Computed values

formula	system	theory	remark	molecular adsorption energy (negative if bound) [eV]
bare Ru(0001) surface	trimethylaluminium adsorbed on a full inhibitor layer of acetic acid (bound by AcOH → C2H3O2* + ½ H2; 7.6 per nm²), less one molecule per cell,, A = 1.57 nm² per cell	r2SCAN+rVV10	not checked against measurements; the inhibitors move aside, over an unknown barrier	-0.69
a-SiO2 (4.1 OH/nm²)	TaCl5 adsorbed on a full inhibitor layer of (dimethylamino)trimethylsilane (bound by SiMe3(NMe2) + H* → SiC3H9* + C2H7N; 2.8 per nm²), less one molecule per cell,, A = 1.45 nm² per cell	rev-vdW-DF2//r2SCAN+rVV10	not checked against measurements; one patch of a glass that a learned potential made; the slab has a lower form	-0.63
bare W(110) surface	Mo(CO)6 adsorbed on a full inhibitor layer of butyl(dimethylamino)dimethylsilane (bound by SiMe2(nBu)(NMe2) → SiC8H20N* + ½ H2; 2.0 per nm²), A = 1.48 nm² per cell	rev-vdW-DF2//r2SCAN+rVV10	not checked against measurements; it binds more strongly between the inhibitors	-0.48
a-HfO2 (6.7 OH/nm²)	dichlorobis(cyclopentadienyl)hafnium adsorbed on a full inhibitor layer of (dimethylamino)trimethylsilane (bound by SiMe3(NMe2) + H* → SiC3H9* + C2H7N; 2.5 per nm²), less one molecule per cell,, A = 1.19 nm² per cell	rev-vdW-DF2//r2SCAN+rVV10	not checked against measurements; one patch of a glass that a learned potential made	-0.95
bare C54-TiSi2(001)	tricarbonyl(trimethylenemethane)ruthenium adsorbed on a full inhibitor layer of acetic acid (bound by AcOH → C2H3O2* + H*; 3.2 per nm²), 1.57 nm² cell	optB88-vdW//r2SCAN+rVV10	not checked against measurements; the slab has a lower form	-0.89
a-Si3N4 surface bearing 4.3 NH2 groups and 4.3 NH groups per nm²	acetic acid adsorbed, A = 1.16 nm² per cell	HSE06-D3(BJ)//r2SCAN+rVV10	not checked against measurements; one patch of a glass that a learned potential made; the slab has a lower form	-1.05
Si(110):H with one Si–H bond per top-layer atom	PCl3 adsorbed, A = 1.25 nm² per cell	r2SCAN+rVV10	not checked against measurements	-0.30
O-terminated TiN(111) with 1 ML O on the sites of the next N layer and H on 1/3 of the O atoms	bis(cyclopentadienyl)ruthenium adsorbed, A = 0.93 nm² per cell	optB88-vdW//r2SCAN+rVV10	not checked against measurements	-1.02
a-Al2O3 (7.2 OH/nm²)	tricarbonyl(trimethylenemethane)ruthenium adsorbed on a full inhibitor layer of ethanol (bound by EtOH + OH* → C2H5O* + H2O; 5.4 per nm²), A = 1.11 nm² per cell	HSE06-D3(BJ)//r2SCAN+rVV10	not checked against measurements; one patch of a glass that a learned potential made; the slab has a lower form	-0.55
bare Mo(110)	acetylacetone (enol) adsorbed, 1.12 nm² cell	RPBE//r2SCAN+rVV10	not checked against measurements	-0.61
bare Cu(111) surface	N,N-dimethylaniline adsorbed, A = 0.88 nm² per cell	r2SCAN+rVV10	-	-1.32